First-principles data

1. Rh<sub>5</sub>GaS<sub>8</sub> (space group F-43m): DFT-r2SCAN volume-specific absorption cross-section σ<sub>abs</sub>/V of a small sphere in H₂O (400–700 nm) 14 μm²/μm³, volume-specific absorption cross-section σ<sub>abs</sub>/V of a small sphere in H₂O (700–1350 nm) 3.5 μm²/μm³
2. Zr<sub>2</sub>PbO<sub>2</sub> (space group I4/mmm): DFT-r2SCAN volume-specific absorption cross-section σ<sub>abs</sub>/V of a small sphere in H₂O (400–700 nm) 11 μm²/μm³, volume-specific absorption cross-section σ<sub>abs</sub>/V of a small sphere in H₂O (700–1350 nm) 9.6 μm²/μm³
3. FeV<sub>3</sub>Nb<sub>2</sub> (space group P6<sub>3</sub>/mmc): DFT-r2SCAN volume-specific absorption cross-section σ<sub>abs</sub>/V of a small sphere in H₂O (400–700 nm) 9.7 μm²/μm³, volume-specific absorption cross-section σ<sub>abs</sub>/V of a small sphere in H₂O (700–1350 nm) 3.1 μm²/μm³
4. MoTi<sub>4</sub>Se<sub>4</sub> (space group I4/m): DFT-r2SCAN volume-specific absorption cross-section σ<sub>abs</sub>/V of a small sphere in H₂O (400–700 nm) 18 μm²/μm³, volume-specific absorption cross-section σ<sub>abs</sub>/V of a small sphere in H₂O (700–1350 nm) 5.6 μm²/μm³
5. AlZnSr (space group Cmce): DFT-r2SCAN volume-specific absorption cross-section σ<sub>abs</sub>/V of a small sphere in H₂O (400–700 nm) 33 μm²/μm³, volume-specific absorption cross-section σ<sub>abs</sub>/V of a small sphere in H₂O (700–1350 nm) 4.8 μm²/μm³
6. AlCuSrGe<sub>2</sub> (space group I-4m2): DFT-r2SCAN volume-specific absorption cross-section σ<sub>abs</sub>/V of a small sphere in H₂O (400–700 nm) 10 μm²/μm³, volume-specific absorption cross-section σ<sub>abs</sub>/V of a small sphere in H₂O (700–1350 nm) 6.1 μm²/μm³
7. Al<sub>5</sub>CoNb (space group P4/mmm): DFT-r2SCAN volume-specific absorption cross-section σ<sub>abs</sub>/V of a small sphere in H₂O (400–700 nm) 15 μm²/μm³, volume-specific absorption cross-section σ<sub>abs</sub>/V of a small sphere in H₂O (700–1350 nm) 7.8 μm²/μm³
8. Rh<sub>4</sub>BaSi<sub>4</sub> (space group I4/m): DFT-r2SCAN volume-specific absorption cross-section σ<sub>abs</sub>/V of a small sphere in H₂O (400–700 nm) 20 μm²/μm³, volume-specific absorption cross-section σ<sub>abs</sub>/V of a small sphere in H₂O (700–1350 nm) 4.7 μm²/μm³
9. Ga<sub>3</sub>Y<sub>5</sub> (space group P4/ncc): DFT-r2SCAN volume-specific absorption cross-section σ<sub>abs</sub>/V of a small sphere in H₂O (400–700 nm) 26 μm²/μm³, volume-specific absorption cross-section σ<sub>abs</sub>/V of a small sphere in H₂O (700–1350 nm) 4.9 μm²/μm³
10. AuZrSc<sub>2</sub>N (space group P4/mmm): DFT-r2SCAN volume-specific absorption cross-section σ<sub>abs</sub>/V of a small sphere in H₂O (400–700 nm) 18 μm²/μm³, volume-specific absorption cross-section σ<sub>abs</sub>/V of a small sphere in H₂O (700–1350 nm) 6.7 μm²/μm³
11. AlAuSc (space group P-62c): DFT-r2SCAN volume-specific absorption cross-section σ<sub>abs</sub>/V of a small sphere in H₂O (400–700 nm) 16 μm²/μm³, volume-specific absorption cross-section σ<sub>abs</sub>/V of a small sphere in H₂O (700–1350 nm) 4.0 μm²/μm³
12. ZnAu<sub>2</sub>Sr<sub>2</sub> (space group Immm): DFT-r2SCAN volume-specific absorption cross-section σ<sub>abs</sub>/V of a small sphere in H₂O (400–700 nm) 31 μm²/μm³, volume-specific absorption cross-section σ<sub>abs</sub>/V of a small sphere in H₂O (700–1350 nm) 5.5 μm²/μm³
13. Pt<sub>2</sub>ScCa (space group P4/mmm): DFT-r2SCAN volume-specific absorption cross-section σ<sub>abs</sub>/V of a small sphere in H₂O (400–700 nm) 35 μm²/μm³, volume-specific absorption cross-section σ<sub>abs</sub>/V of a small sphere in H₂O (700–1350 nm) 4.5 μm²/μm³
14. RuNiNb (space group Amm2): DFT-r2SCAN volume-specific absorption cross-section σ<sub>abs</sub>/V of a small sphere in H₂O (400–700 nm) 7.6 μm²/μm³, volume-specific absorption cross-section σ<sub>abs</sub>/V of a small sphere in H₂O (700–1350 nm) 2.6 μm²/μm³
15. Al<sub>2</sub>ZnAg (space group R-3m): DFT-r2SCAN volume-specific absorption cross-section σ<sub>abs</sub>/V of a small sphere in H₂O (400–700 nm) 7.2 μm²/μm³, volume-specific absorption cross-section σ<sub>abs</sub>/V of a small sphere in H₂O (700–1350 nm) 1.9 μm²/μm³
16. ZnPd<sub>2</sub>Hf (space group P4/mmm): DFT-r2SCAN volume-specific absorption cross-section σ<sub>abs</sub>/V of a small sphere in H₂O (400–700 nm) 21 μm²/μm³, volume-specific absorption cross-section σ<sub>abs</sub>/V of a small sphere in H₂O (700–1350 nm) 8.1 μm²/μm³
17. ZnPdCoZr (space group F-43m): DFT-r2SCAN volume-specific absorption cross-section σ<sub>abs</sub>/V of a small sphere in H₂O (400–700 nm) 15 μm²/μm³, volume-specific absorption cross-section σ<sub>abs</sub>/V of a small sphere in H₂O (700–1350 nm) 6.0 μm²/μm³
18. GaNb<sub>4</sub>C<sub>2</sub>As (space group P-6m2): DFT-r2SCAN volume-specific absorption cross-section σ<sub>abs</sub>/V of a small sphere in H₂O (400–700 nm) 12 μm²/μm³, volume-specific absorption cross-section σ<sub>abs</sub>/V of a small sphere in H₂O (700–1350 nm) 5.6 μm²/μm³
19. ZnCuYSi<sub>2</sub> (space group I-4m2): DFT-r2SCAN volume-specific absorption cross-section σ<sub>abs</sub>/V of a small sphere in H₂O (400–700 nm) 13 μm²/μm³, volume-specific absorption cross-section σ<sub>abs</sub>/V of a small sphere in H₂O (700–1350 nm) 5.8 μm²/μm³
20. Ru<sub>2</sub>CaSb<sub>2</sub> (space group I4/mmm): DFT-r2SCAN volume-specific absorption cross-section σ<sub>abs</sub>/V of a small sphere in H₂O (400–700 nm) 18 μm²/μm³, volume-specific absorption cross-section σ<sub>abs</sub>/V of a small sphere in H₂O (700–1350 nm) 6.7 μm²/μm³
21. AmKSe<sub>2</sub> (space group R-3m): r2SCAN+rVV10 volume-specific absorption cross-section σ<sub>abs</sub>/V of a small sphere in H₂O (400–700 nm) 9.0 μm²/μm³, volume-specific absorption cross-section σ<sub>abs</sub>/V of a small sphere in H₂O (700–1350 nm) 2.2 μm²/μm³
22. Au6ZnIn (space group Fmmm): DFT-r2SCAN volume-specific absorption cross-section σ<sub>abs</sub>/V of a small sphere in H₂O (400–700 nm) 28 μm²/μm³, volume-specific absorption cross-section σ<sub>abs</sub>/V of a small sphere in H₂O (700–1350 nm) 1.4 μm²/μm³
23. Ga<sub>3</sub>PdCa<sub>2</sub> (space group P6<sub>3</sub>/mmc): DFT-r2SCAN volume-specific absorption cross-section σ<sub>abs</sub>/V of a small sphere in H₂O (400–700 nm) 18 μm²/μm³, volume-specific absorption cross-section σ<sub>abs</sub>/V of a small sphere in H₂O (700–1350 nm) 5.0 μm²/μm³
24. In<sub>2</sub>Au<sub>2</sub>Ag (space group Pmmn): DFT-r2SCAN volume-specific absorption cross-section σ<sub>abs</sub>/V of a small sphere in H₂O (400–700 nm) 18 μm²/μm³, volume-specific absorption cross-section σ<sub>abs</sub>/V of a small sphere in H₂O (700–1350 nm) 2.5 μm²/μm³
25. Co<sub>3</sub>LaSi<sub>2</sub> (space group P6/mmm): DFT-r2SCAN volume-specific absorption cross-section σ<sub>abs</sub>/V of a small sphere in H₂O (400–700 nm) 19 μm²/μm³, volume-specific absorption cross-section σ<sub>abs</sub>/V of a small sphere in H₂O (700–1350 nm) 5.3 μm²/μm³
26. BiTi<sub>3</sub>H (space group Pm-3m): DFT-r2SCAN volume-specific absorption cross-section σ<sub>abs</sub>/V of a small sphere in H₂O (400–700 nm) 19 μm²/μm³, volume-specific absorption cross-section σ<sub>abs</sub>/V of a small sphere in H₂O (700–1350 nm) 5.0 μm²/μm³
27. CoPtSn4 (space group P4/mmm): DFT-r2SCAN volume-specific absorption cross-section σ<sub>abs</sub>/V of a small sphere in H₂O (400–700 nm) 12 μm²/μm³, volume-specific absorption cross-section σ<sub>abs</sub>/V of a small sphere in H₂O (700–1350 nm) 5.5 μm²/μm³
28. PtNi<sub>4</sub>La<sub>2</sub>Ge<sub>3</sub> (space group P-4m2): DFT-r2SCAN volume-specific absorption cross-section σ<sub>abs</sub>/V of a small sphere in H₂O (400–700 nm) 21 μm²/μm³, volume-specific absorption cross-section σ<sub>abs</sub>/V of a small sphere in H₂O (700–1350 nm) 6.3 μm²/μm³
29. In<sub>3</sub>Ir<sub>2</sub>Sr<sub>4</sub> (space group C2/m): DFT-r2SCAN volume-specific absorption cross-section σ<sub>abs</sub>/V of a small sphere in H₂O (400–700 nm) 24 μm²/μm³, volume-specific absorption cross-section σ<sub>abs</sub>/V of a small sphere in H₂O (700–1350 nm) 6.7 μm²/μm³
30. NiSiAsO (space group P4/nmm): DFT-r2SCAN volume-specific absorption cross-section σ<sub>abs</sub>/V of a small sphere in H₂O (400–700 nm) 16 μm²/μm³, volume-specific absorption cross-section σ<sub>abs</sub>/V of a small sphere in H₂O (700–1350 nm) 6.0 μm²/μm³
31. Al<sub>3</sub>CuCa<sub>4</sub> (space group Pmm2): DFT-r2SCAN volume-specific absorption cross-section σ<sub>abs</sub>/V of a small sphere in H₂O (400–700 nm) 37 μm²/μm³, volume-specific absorption cross-section σ<sub>abs</sub>/V of a small sphere in H₂O (700–1350 nm) 5.9 μm²/μm³
32. InZnAgZr (space group Pmmm): DFT-r2SCAN volume-specific absorption cross-section σ<sub>abs</sub>/V of a small sphere in H₂O (400–700 nm) 16 μm²/μm³, volume-specific absorption cross-section σ<sub>abs</sub>/V of a small sphere in H₂O (700–1350 nm) 8.6 μm²/μm³